DFT results

According to HSE12+SOC, Hf2TaTi3N6 (R32, #155) has a density of states within about 0.4 eV of the Fermi level of 0.247 states/eV per atom.
According to DFT-r2SCAN, Ga2PbTe4 (C2/m) (remark: without LO-TO splitting) has a highest zone-center phonon frequency of 245 cm⁻¹.
At the DFT-PBEsol level, Zr2MoAu (Fm-3m, #225) ((001)-plane biaxial strain: +2%) shows a calculated band gap of 0.00 eV.
At the DFT-PBEsol level, Lu2PdAg (P4/mmm, #123) (using the Y2PdAg cell parameters) shows a mean distance to the nearest neighbour of 3.022 Å and a mean distance from the Lu site to its 14 nearest neighbours of 3.254 Å.
According to DFT-HSE06, LaTiGaGe2 (I-4m2, #119) (remark: doubtful: it includes the strain energy of another functional's geometry) has a formation energy of -0.64 eV per atom.
At the HISS level, Sn3Si7 (I-4m2, #119) (under 0.5 GPa) (remark: doubtful) shows a calculated band gap of 0.25 eV.
According to optB86b-vdW, NaMnCl3 (R-3) (+1.5% biaxial strain in the (11-20) plane) has a net magnetic moment of 1.00 μB per atom.
According to DFT-HSE06, SrMgAg2In2 (P-3m1) (+3% shear strain between [1-100] and [0001]) has a density of states within about 0.2 eV of the Fermi level of 0.372 states/eV per atom, an energy relative to the unstrained cell of 1.174 meV/atom and a shear stress of 0.488 GPa.